{"formula": "Mg4CuZn2", "sg": "R-3m, #166", "xc": "r2SCAN", "imaginary dielectric function ε_2 (interband only) at 3 eV": 7.2, "imaginary dielectric function ε_2 (interband only) at 5 eV": 2.0}